{"compound": "NaLaTl2I6", "space_group": "R3, no. 146", "method": "optPBE-vdW", "remark": "without LO-TO splitting", "maximum zone-center phonon frequency (no LO-TO splitting) [1/cm]": 129}